crystal	space group	case	functional	energy relative to the unstrained cell [meV/atom]	mean in-plane stress, positive in tension [GPa]
InPbSb	P63mc	biaxial ε∥ = +3%, (0001) plane	TM	9.994	1.433
Cr3Al4	I4/mmm	biaxial ε∥ = -1.6%, (001) plane	PET-OMat-S (machine-learned potential)	4.802	-3.652